compound & system & functional & remark & result \\
\hline
bare (001) surface of monoclinic HfO₂ & surface Hf atom (bonded to 6 O, and to F of the adsorbate; 1.0 Å below the adsorbate-free surface's top heavy atom) beside reacted SiF4 (split into F3Si (on Hf and O) and F (on Hf)), coverage 0.95 per nm² & PBEsol ΔSCF on r²SCAN+rVV10 geometries & its lab check passed, but had no case like this; the surface is metastable, as it has a lower form; other products may be lower; less sure for a transition metal in a compound & Hf 4f7/2 binding energy shift relative to the substrate peak 0.00 eV \\
α-cristobalite SiO₂(101) surface with 4.9 single silanol groups per nm² & band of the umbrella of CH3 bonded to Si (3 modes per cell) at the reacting site before the step O-SiMe3* + SiH2Cl2 → O-SiH2Cl* + SiMe3Cl (earlier: SiMe3(NMe2) binds at O-H and loses NMe2 as HNMe2), 1.6 nm² cell & rev-vdW-DF2 & such values missed their lab check in r2SCAN+rVV10 & harmonic vibrational frequency (intensity-weighted average) 1243 cm-1 \\